Computed values

Cs2AgCeBr6 (Fm-3m) by r2SCAN+U => other spins edge below the valence band top 0.73 eV, other spins edge above the conduction band bottom 0.89 eV
Ag3CuS2 (P1) by DFT-r2SCAN => elastic constant (C24) 4.2 GPa, elastic constant (C25) 2.6 GPa, elastic constant (C26) -8.7 GPa, elastic constant (C34) 2.9 GPa, elastic constant (C35) 8.9 GPa, elastic constant (C36) -5.4 GPa